{"formula": "trigonal Hf1 S3 Ta1 Te1", "sg": "P3m1", "xc": "r2SCAN+rVV10", "heat of formation [eV atom⁻¹]": -1.25}
{"formula": "MoIr2Co", "sg": "Cmcm", "case": "+1.5% biaxial strain in the (001) plane", "xc": "PET-OMAD-S (machine-learned potential)", "atomic volume [Å³ per atom]": 13.5}
{"formula": "C11b Ti2Pd", "case": "+0.5% uniaxial strain parallel to [001]", "xc": "r2SCAN", "electronic density of states near the Fermi level (within about 0.2 eV) [states/eV per atom]": 0.598, "mean carrier speed at the Fermi energy [10⁵ m/s]": 4.462, "total energy per atom referenced to zero strain [meV atom⁻¹]": 0.100, "σ_uniaxial (tensile > 0) [GPa]": 0.413}
{"formula": "monoclinic Ba1 Se4 Sr1 Ti1", "sg": "P2_1/m", "xc": "SevenNet-0 (machine-learned potential)", "heat of formation [eV atom⁻¹]": -1.69}
{"formula": "orthorhombic As6 Ca3 Co1 Mn2 Ru3", "sg": "F222", "case": "same cell size and shape as Ca3Mn2CoRu3P6", "xc": "PBEsol+DMFT", "highest long-lived on-site d-electron moment in the paramagnetic (PM) phase [μ_B]": 1.015, "largest unscreened (instantaneous) d-shell local moment [μ_B]": 2.134, "m*/m_band": 1.789}
{"formula": "HgZnSTe", "sg": "R3m", "xc": "PBEsol", "second-order elastic constant C44 [GPa]": 17.26, "Poisson's ratio (Hill)": 0.334, "polycrystalline longitudinal sound velocity [km/s]": 3.514, "polycrystalline transverse sound velocity [km/s]": 1.754, "θD^el [K]": 196.3}
{"formula": "W2Pt4Ni3", "sg": "C2/m", "xc": "PBEsol", "atomic volume [Å³ per atom]": 13.5}
{"formula": "tetragonal As2 B1 Ga1", "sg": "P-4m2", "xc": "optB88-vdW", "second-order elastic constant C33 [GPa]": 161.1, "second-order elastic constant C44 [GPa]": 71.71, "Poisson's ratio (Hill)": 0.204, "hardness (Vickers, empirical estimate) [GPa]": 9.300, "polycrystalline longitudinal sound velocity [km/s]": 5.727, "polycrystalline transverse sound velocity [km/s]": 3.491}